{"formula": "C4 Hf5 Nb1", "sg": "P-3m1", "xc": "MACE-MPA-0 (machine-learned potential)", "energy of formation [eV/atom]": -0.68}